DFT results

[DD-PBE0] Zr2Pt2GaSb (space group #122), +2.4% strain along the [110] axis, no transverse cell relaxation: computed smallest direct gap = 1.180 eV